{"formula": "tetragonal Sn3FeSr", "sg": "I4mm, #107", "xc": "PET-OMat-S (machine-learned potential)", "atomic volume [Å^3/atom]": 25.7}
{"formula": "Nb2AuC", "sg": "P63/mmc", "xc": "r²SCAN", "atomic volume [Å^3/atom]": 15.0}
{"formula": "Ta4Nb7", "sg": "P-1", "case": "at 3 GPa", "xc": "GGA-PBEsol", "atomic volume [Å^3/atom]": 17.3}
{"formula": "P4Se3", "sg": "R-3m", "xc": "rev-vdW-DF2", "atomic volume [Å^3/atom]": 19.8}
{"formula": "monoclinic ordered Sb3Te0.5Se1.5", "sg": "Pm, #6", "xc": "r²SCAN", "atomic volume [Å^3/atom]": 29.5}
{"formula": "TlSe-type InGaSe2", "sg": "I4/mcm", "case": "at 0.5 GPa", "xc": "r²SCAN+D3(BJ)", "atomic volume [Å^3/atom]": 24.9}
{"formula": "orthorhombic ordered InAs0.5Sb0.5", "sg": "Aem2, #39", "xc": "GGA-PBEsol", "atomic volume [Å^3/atom]": 31.3}
{"formula": "orthorhombic La4AsTe3", "sg": "Cmmm, #65", "xc": "HSE12s", "atomic volume [Å^3/atom]": 32.8}
{"formula": "orthorhombic Fe4TiHf2Ge4", "sg": "Immm, #71", "xc": "GGA-PBEsol", "atomic volume [Å^3/atom]": 14.3}
{"formula": "Rh3IrAl4", "sg": "P4/mmm", "xc": "MS1", "atomic volume [Å^3/atom]": 13.2}
{"formula": "monoclinic CBr3F3Ge", "sg": "C2/m, #12", "case": "at 4 GPa", "xc": "rVV10", "atomic volume [Å^3/atom]": 19.5}
{"formula": "orthorhombic AuAgCa4O6", "sg": "Cmcm, #63", "case": "at 20 GPa", "xc": "PET-OMAD-S (machine-learned potential)", "atomic volume [Å^3/atom]": 11.5}